{"formula": "Sc8Fe2Ga", "sg": "C2/m", "xc": "DFT-r2SCAN", "partial DOS of Sc 3d states at E_F per eV and Sc atom": 0.55, "partial DOS of Fe 3d states at E_F per eV and Fe atom": 0.38, "partial DOS of Ga 4s states at E_F per eV and Ga atom": 0.010, "partial DOS of Ga 4p states at E_F per eV and Ga atom": 0.13}